r²SCAN gives TaNbO5 (Pmn21) (remark: doubtful: it includes the strain energy of another functional's geometry) a ΔHf of -2.99 eV/atom.
PET-OMat-S (machine-learned potential) predicts that K₂SeBr₆ (Fm3̄m) (-1% uniaxial strain along [110]) has a ΔE vs. the undeformed cell of 0.159 meV atom⁻¹ and a uniaxial normal stress (compression negative) of -0.148 GPa.